DFT results

At the r2SCAN+rVV10 level, C6H7ClN2O3 (P2_1/c) shows an effective mass of holes in the b direction of 12 m₀ and a hole eff. mass (c direction) of 38 m₀.
According to r2SCAN+rVV10, C9H3Cl3N4O5 (P2_1) has an effective mass of holes in the b direction of 7.2 m₀, a hole eff. mass (c direction) of 7.4 m₀ and an effective hole mass m_h along the reciprocal axis a* of 31 m₀.
At the r2SCAN level, BaO4U (Pbcm) shows an effective mass of holes in the b direction of 1.6 m₀, a hole eff. mass (c direction) of 3.0 m₀ and a hole eff. mass (a direction) of 7.5 m₀.
According to r2SCAN+rVV10, C5H6N2O4 (P-1) has an effective hole mass at 14 degrees from the direction perpendicular to the a–c plane of 18 m₀ and a hole mass m_h at 38 degrees from [101] of 29 m₀.
According to r2SCAN+rVV10, Rb2LaPuSe4 (P2/m) has a hole eff. mass (a direction) of 7.8 m₀ and an effective mass of holes in the b direction of 11 m₀.
According to r2SCAN+rVV10, AgCl4Ru (P-1) has a valence-band hole effective mass at an angle of 27° to a of 1.9 m₀ and a hole mass m_h at 2 degrees from [10−1] of 2.2 m₀.
According to r2SCAN+rVV10, As2H2Hg3O8 (C2/c) has a hole mass m_h at 18 degrees from [101] of 0.64 m₀, an effective mass of holes in the b direction of 3.3 m₀ and a hole mass m_h at 4 degrees from [10−1] of 5.4 m₀.
At the r2SCAN level, CaCeNb2O8 (I-4) shows a hole effective mass in the ab plane of 2.7 m₀ and a hole eff. mass (c direction) of 2.0 m₀.
At the r2SCAN level, BaO7Si2Zr (P2_1/c) shows a hole band mass in a direction inclined at 2° to [001] of 3.6 m₀, an effective mass of holes in the b direction of 7.8 m₀ and a hole effective mass at 2° from the a* axis of 27 m₀.
At the r2SCAN level, PtP2 (Pnnm) shows a hole eff. mass (a direction) of 0.14 m₀, a hole eff. mass (c direction) of 0.19 m₀ and an effective mass of holes in the b direction of 0.66 m₀.
According to r2SCAN+rVV10, As4CdIn4S (R3m) has a hole effective mass in the ab plane of 0.42 m₀ and a hole eff. mass (c direction) of 14 m₀.
According to r2SCAN, F6GaRh (R-3) has a hole effective mass in the ab plane of 12 m₀ and a hole eff. mass (c direction) of 6.8 m₀.